Simulation summary

At the PET-OMat-S (machine-learned potential) level, boron nitride (space group Fm3̄m) (remark: doubtful: it includes the strain energy of another functional's geometry) shows a heat of formation of 0.52 eV atom⁻¹. Experimentally, BN (phase not stated) has a formation enthalpy of -60.7 kcal/mol, or -1.32 eV/atom (powder, 298 K, combustion calorimetry).